First-principles data

DFT-r2SCAN predicts that an interstitial H atom (H$_{i}$) in TiSi$_{2}$ [Fddd] (another low site, H next to 2 Si and 2 Ti, 1.50 Å from the nearest ideal Si site) (remark: not checked against measurements) has a relative energy (above r2SCAN's most stable site, which has H next to 2 Si and 2 Ti; without zero-point energy) of 0.08 eV.
PBEsol on rescaled r²SCAN geometries predicts that an interstitial H atom (H$_{i}$) in Pd$_{2}$Si [P$\bar{6}$2m] (another low site, H next to 3 Pd and 1 Si, 1.66 Å from the nearest ideal Pd site) (remark: not checked against measurements) has a relative energy (above r2SCAN's most stable site, which has H next to 4 Pd; without zero-point energy) of 0.04 eV.
PBEsol on rescaled r²SCAN geometries predicts that interstitial B in TiAl3 [I4/mmm] (another low site, B next to 4 Al and 2 Ti, 1.91 Å from the nearest ideal Ti site) (remark: not checked against measurements) has a relative energy (above r2SCAN's most stable site, which has B next to 5 Al and 1 Ti; without zero-point energy) of -0.06 eV.
DFT-r2SCAN gives an interstitial O atom (O$_{i}$) in NiAl [Pm$\bar{3}$m] (another low site, O next to 3 Al and 2 Ni, 1.47 Å from the nearest ideal Ni site) (remark: not checked against measurements) a relative energy (above r2SCAN's most stable site, which has O next to 2 Al and 2 Ni; without zero-point energy) of 0.06 eV.
PBEsol on rescaled r²SCAN geometries predicts that an interstitial Ar atom (Ar$_{i}$) in TiN [Fm$\bar{3}$m] (another low site, Ar takes a site of N and pushes that atom out, Ar next to 4 N and 6 Ti, host N displaced off the lattice sites, 0.55 Å from the nearest ideal N site) (remark: not checked against measurements; the small cell strains the interstitial, raising its energy) has a relative energy (above r2SCAN's most stable site, which has Ar next to 6 N and 6 Ti, host N displaced off the lattice sites; without zero-point energy) of 0.24 eV.
PBEsol on rescaled r²SCAN geometries predicts that interstitial H in W2C [P-31m] (another low site, H next to 6 W and 2 C, 2.10 Å from the nearest ideal W site) (remark: not checked against measurements) has a relative energy (above r2SCAN's most stable site, which has H next to 6 W and 2 C; without zero-point energy) of 0.07 eV.
r²SCAN+rVV10 on rescaled r²SCAN geometries gives an interstitial C atom (C$_{i}$) in TiSi [Pnma] (another low site, C next to 4 Ti and 2 Si, 1.78 Å from the nearest ideal Ti site) (remark: not checked against measurements) a relative energy (above r2SCAN's most stable site, which has C next to 2 Si and 4 Ti; without zero-point energy) of 0.01 eV.
PBEsol on rescaled r²SCAN geometries gives interstitial Cl in Ni3Al [Pm-3m] (another low site, Cl next to 6 Ni, host Ni displaced off the lattice sites, 1.21 Å from the nearest ideal Ni site) (remark: not checked against measurements; run without spin, though r2SCAN would give the crystal moments; the small cell strains the interstitial, raising its energy) a relative energy (above r2SCAN's most stable site, which has Cl next to 6 Ni; without zero-point energy) of 0.01 eV.
DFT-r2SCAN gives an interstitial H atom (H$_{i}$) in Ti$_{2}$AlN [P6$_{3}$/mmc] (another low site, H next to 3 Al and 2 Ti, 1.72 Å from the nearest ideal Al site) (remark: not checked against measurements) a relative energy (above r2SCAN's most stable site, which has H next to 1 Al and 3 Ti; without zero-point energy) of 0.15 eV.
RPBE gives an interstitial H atom (H$_{i}$) in Ni [Fm$\bar{3}$m] (ferromagnetic, another low site, H next to 4 Ni, 1.54 Å from the nearest ideal Ni site) (remark: not checked against measurements) a relative energy (above RPBE's most stable site, which has H next to 6 Ni; without zero-point energy) of 0.24 eV.
r²SCAN+rVV10 on rescaled r²SCAN geometries predicts that an interstitial He atom (He$_{i}$) in Cu [Fm$\bar{3}$m] (another low site, He next to 6 Cu, 1.79 Å from the nearest ideal Cu site) (remark: not checked against measurements) has a relative energy (above r2SCAN's most stable site, which has He next to 4 Cu; without zero-point energy) of 0.04 eV.
PBEsol on rescaled r²SCAN geometries gives an interstitial N atom (N$_{i}$) in IrAl [Pm$\bar{3}$m] (another low site, N next to 4 Al and 2 Ir, 1.50 Å from the nearest ideal Ir site) (remark: not checked against measurements; the real crystal is probably full of vacancies, unlike this ideal one) a relative energy (above r2SCAN's most stable site, which has N next to 4 Al and 2 Ir; without zero-point energy) of 0.01 eV.